β-Si3N4 in P63/m, Er on Si's site, charge -1 by HSE06 (partly with r2SCAN force constants) + T-matrix (remark: not checked against measurements; the defect's scattering is probably a little low; a charged defect's resonance can depend on the cell's size; this method makes the pure crystal's conductivity far too high) -> lowest resonant phonon-scattering frequency (sharp or broad, from the scattering phase shifts) 2.4 THz
wurtzite aluminium nitride, interstitial Mn, charge +1 by HSE06 (partly with r2SCAN force constants) + T-matrix (remark: not checked against measurements; the defect's scattering is probably a little low; a charged defect's resonance can depend on the cell's size) -> lowest resonant phonon-scattering frequency (sharp or broad, from the scattering phase shifts) 8.4 THz
3C-carborundum in F-43m, Al at the C position, charge +3, 2 unpaired electrons, Al relaxed off the site, like an interstitial beside a vacancy by r2SCAN + T-matrix (remark: not checked against measurements; the defect's scattering is probably a little low; a charged defect's resonance can depend on the cell's size; leaves out scattering by the defect's spin or reorientation) -> lowest resonant phonon-scattering frequency (sharp or broad, from the scattering phase shifts) 5.0 THz
alpha-aluminium oxide in R-3c, interstitial Fe, charge +2 by PBEsol (partly with r2SCAN force constants) + T-matrix (remark: not checked against measurements; the defect's scattering is probably a little low; a charged defect's resonance can depend on the cell's size) -> lowest resonant phonon-scattering frequency (sharp or broad, from the scattering phase shifts) 7.1 THz